Simulation summary

1. short-circuited IrO2(100)/Pca2_1-HfO2(001)/IrO2(100) heterostructure with each electrode terminated by its O plane, 8 cation planes thick, rutile IrO2 strained to fit the film, abrupt single-domain model, polarization counted from cubic fluorite, planes counted from the interface that the polarization points away from: r²SCAN+rVV10 (remark: not checked against measurements; the electrode is strained by up to 5.1%; the film became distorted at an interface) mean Bader charge per cation in cation plane 1 2.64 e, mean Bader charge per cation in cation plane 2 2.66 e, mean Bader charge per cation in cation plane 3 2.66 e, mean Bader charge per cation in cation plane 4 2.66 e, mean Bader charge per cation in cation plane 5 2.66 e, mean Bader charge per cation in cation plane 6 2.65 e